First-principles data

hexagonal germanium dioxide, aluminum-hydrogen pair (Al<sub>Ge</sub>–H<sub>i</sub>), charge +1, spin 1/2, about C1 symmetry, nucleus: Ge with 4 O at 1.73 to 1.75 Å, 4.02 Å from the atom with the most spin by PBEsol on HSE06 geometries (remark: HSE06, which gave the structure, may spread the hole too far) => ⁷³Ge NQCC (eQV_zz/h) 10.2 MHz, spin-up minus spin-down electron count in the atom's Voronoi cell -0.001 electrons